Calculated properties

compound  case  method  remark  F 1s BE (vs. E_vac of the adsorbate-free surface, one-point calibration to experiment) [eV]
fluorinated monoclinic HfO2(001), with 7.6 bridging F per nm²  F atom (bonded to 2 Hf of the surface) of reacted NF3 (split into NO (with O from the slab, with no bond to the surface) and 3 × F (on Hf)), coverage 0.95 per nm²  HSE06 ΔSCF on r2SCAN+rVV10 geometries  its lab check passed, but had no case like this; one of several forms of this termination; the surface is metastable, as it has a lower form; other products may be lower  692.02